Within DFT (PBEsol), As1 S4 Y6 (Cmcm) (lattice parameters set to Sc6AsS4 values) is found to have an average nearest-neighbor distance of 2.538 Å and a mean first-shell distance at the Y site of 2.599 Å. Within DFT (PBEsol), Ir5 Pd1 (P4/mmm) (remark: without LO-TO splitting) is found to have a top zone-centre optical mode of 206 cm-1. Within r2SCAN meta-GGA, Al1 Ga1 Nb2 O8 (Cm) (remark: doubtful) is found to have a reciprocal of the direction-averaged inverse hole effective mass of 2.622 m_e. Al5 As2 Bi2 N1 (R3m) was studied in N12, where its formation energy per atom equals 0.13 eV atom⁻¹. Within WC, Ge1 Pd2 (P6_3/mmc) (lattice parameters set to Pd2Sn values) is found to have a N(E) within ~0.2 eV of EF of 0.686 states/eV per atom. Ga1 In2 La3 (P-3m1) (ε_biax = +0.8% in the (11-20) plane) was studied in HSE06 hybrid DFT, where its N(E) within ~0.2 eV of EF equals 0.342 states/eV per atom, its strain energy Es equals 1.271 meV/atom and its ⟨σ∥⟩ (tension positive) equals 0.871 GPa. Co1 Mn14 Ru1 (P4/mmm) was studied in r2SCAN meta-GGA, where its atomic volume equals 10.6 Å³/atom. Within optB88-vdW, B1 C5 Cl2 Mn1 O5 (Fdd2) is found to have a me* of 2.00 m_e. Within r2SCAN meta-GGA, Ag1 Au1 Cu4 (C2/m) is found to have a minimum first-shell distance around Cu of 2.575 Å and a distance from Cu to its farthest first-shell neighbor of 2.860 Å. Within r²SCAN+D4, zinc-blende cadmium sulphide (shear strain of +0.75% between the [110] and [001] directions) is found to have a reciprocal of the direction-averaged inverse hole effective mass of 0.352 m_e, a strain energy Es of 0.107 meV/atom and a tangential stress of 0.191 GPa. In the lab, unstrained CdS (wurtzite, P63mc) shows a hole mass of 0.8 m_e. KRhS2 (R3m) was studied in r2SCAN meta-GGA, where its elastic-constant Debye temperature TD equals 365.2 K. Within rev-vdW-DF2, Bi2 Cu1 In1 O2 S2 (P-4m2) (lattice parameters set to LiCuBi2O2S2 values) is found to have a computed energy gap of 0.00 eV. Eu1 Ge2 Mg2 (I4/mmm) was studied in PET-OMat-S (machine-learned potential), where its Hill shear modulus equals 27.88 GPa, its aggregate Young's modulus Y (VRH) equals 70.03 GPa, its elastic tensor component C11 equals 95.64 GPa, its elastic tensor component C12 equals 12.88 GPa, its elastic tensor component C13 equals 33.57 GPa and its elastic tensor component C33 equals 79.10 GPa. Within r2SCAN meta-GGA, Cu4NiSi2S7 (C2) is found to have a minimum first-shell distance around Ni of 2.274 Å and a distance from Ni to its farthest first-shell neighbor of 2.275 Å. O6 Pd2 Se1 Te1 (Cm) (+2% [010] uniaxial strain) was studied in DFT-LDA, where its computed energy gap equals 0.80 eV. Within vdW-DF3-opt1, S1 Sb1 Sc2 (R-3m) is found to have a computed energy gap of 0.00 eV. Within r2SCAN meta-GGA, Co1 Ga8 La2 (P4/mmm) (-2% [100] uniaxial strain) is found to have a N(E) within ~0.4 eV of EF of 0.375 states/eV per atom, a strain energy Es of 3.996 meV/atom and a uniaxial stress (tension positive) of -3.037 GPa. Within PET-OMat-S (machine-learned potential), Ca2 Pt4 Si3 Ta1 (P-4m2) is found to have a Hill shear modulus of 31.42 GPa, an aggregate Young's modulus Y (VRH) of 87.31 GPa, an elastic tensor component C11 of 164.5 GPa, an elastic tensor component C12 of 91.16 GPa, an elastic tensor component C13 of 127.2 GPa and an elastic tensor component C33 of 194.6 GPa. Be1 Cd5 Se6 (P3m1) was studied in DFT (PBEsol), where its reciprocal of the direction-averaged inverse hole effective mass equals 0.220 m_e. Within PET-OMat-S (machine-learned potential), Bi2Te3 (Fdd2) (+1% biaxial strain in the (100) plane) (remark: doubtful: it relaxed to a cell whose proportions differ from the given one's by over 8%) is found to have a strain energy Es of 0.577 meV/atom and a ⟨σ∥⟩ (tension positive) of 0.230 GPa. Within r2SCAN meta-GGA, TlCuSe (P63/mmc) is found to have an elastic tensor component C44 of 16.82 GPa, a Poisson's ratio (Hill) of 0.309, a polycrystalline longitudinal sound velocity of 3.070 km/s, a transverse acoustic velocity vT in polycrystalline form of 1.613 km/s and an elastic-constant Debye temperature TD of 186.5 K. Within SevenNet-l3i5+D3(BJ) (machine-learned potential), CdGaSbS (R3m) (-1.5% biaxial strain in the (11-20) plane) is found to have a strain energy Es of 2.597 meV/atom and a ⟨σ∥⟩ (tension positive) of -1.037 GPa. Within HSE06+D3(BJ), VNi2Te6 (C2/m) (at 6 GPa) is found to have a N(E) within ~0.2 eV of EF of 0.318 states/eV per atom, a spin polarization near the Fermi level of 41.98 % and a maximum local spin moment of 1.989 μB. TiIn3C3 (P63/mmc) (on the lattice of ScIn3C3) was studied in DFT (PBEsol), where its bulk modulus B equals 106 GPa.